Within r2SCAN+rVV10, a single Na adatom on Pt(100) is found to have a d_min(adatom–Pt) at the lowest-energy adsorption site of 3.00 angstrom, a vertical adatom height in the most favourable adsorption site, referenced to the clean surface's outermost atom of 2.28 angstrom, a Bader charge at the most stable site of 0.87 e and an absolute Hirshfeld spin moment of the adatom at its most stable site of 0.00 μB.